DFT results

| Compound | System | Method | Remark | Result |
|---|---|---|---|---|
| V_O in TaN(001)/a-Al2O3/TaN(001) with 4.8×10¹⁴ cm⁻² extra O | 2.0 Å from the electrode's outer plane at interface 1, at a site bonded to 2 Al + 1 Ta, 8.0×10¹³ per cm² | LAK | one site in one model; includes another atom's leaving its site; includes a wider rearrangement of the stack; not checked against measurements | defect formation energy at the electrode Fermi level, referenced to O2 molecules 5.32 eV; energy to transfer this site's O into an inner interstitial site of the electrode (negative if energetically favourable) 3.86 eV; energy change on moving this site's O atom to the closer interface (negative if energetically favorable) 2.36 eV |
| Si3H8* dissociation to SiH3SiHSiH3* + H* over Cl-precovered (10.3 nm⁻²), Si-terminated C54-TiSi2(111) | 1.36 nm² cell | RPBE//rev-vdW-DF2 | the surface itself rearranges; the layer rearranges into a lower form than its reference; an adsorbed state may be short-lived; the layer rearranges into a higher form than its reference, and a lower one may exist; the layer has a lower arrangement that the search missed; counts from the reactant's rearranged layer; the top may be too high, as its layer is in a higher form than the reactant's; may include a further rebuilding of the surface | reverse barrier referenced to the products adsorbed separately 2.10 eV |